Calculated properties

Au, (110) film, about 9 Å thick, with Ni for the outermost Au by DFT (LDA) → N(E) within ~0.2 eV of E<sub>F</sub> 1.215 states/eV per atom, spin polarisation near the Fermi level -60.59 %, largest local spin magnetic moment μ<sub>spin</sub> 0.487 μ_B
CoAgCu (space group I4mm), (110) surface, 7.4 Å film by DFT (LDA) → N(E) within ~0.2 eV of E<sub>F</sub> 0.994 states/eV per atom, spin polarisation near the Fermi level -70.99 %, largest local spin magnetic moment μ<sub>spin</sub> 1.678 μ_B
tantalum carbide (TaC), (001)-oriented film, thickness ≈ 11 Å by DFT-PBE → N(E) within ~0.2 eV of E<sub>F</sub> 0.353 states/eV per atom
ordered Hf<sub>0.5</sub>Ti<sub>0.5</sub>Ge (space group Amm2, orthorhombic) by DFT-PBEsol → N(E) within ~0.2 eV of E<sub>F</sub> 0.472 states/eV per atom, ⟨v<sub>F</sub>⟩ 4.124 10⁵ m/s